First-principles data

1. zinc-blende InP, antisite In on the P sublattice, charge +1, spin 3/2, about Td symmetry, nucleus: In with 4 P at 2.55 to 2.57 Å, 6.49 Å from the atom with the most spin, mean of 12 alike: DD-PBE0 on HSE06 geometries (remark: the isotropic part lacks core polarization) Fermi contact hyperfine parameter a of ¹¹⁵In 19.3 MHz, b(¹¹⁵In) (A∥ = a + 2b) 2.44 MHz
2. bixbyite In2O3, Cd on the In site, charge +1, spin 1, on the In site with 6 O at a mean 2.19 Å, about C2 symmetry, nucleus: In with 6 O at 2.13 to 2.22 Å, 4.33 Å from the atom with the most spin, mean of 2 alike: r2SCAN on HSE06 geometries (remark: a lower, rearranged state exists; the isotropic part lacks core polarization) Fermi contact hyperfine parameter a of ¹¹⁵In -29.4 MHz, b(¹¹⁵In) (A∥ = a + 2b) 0.47 MHz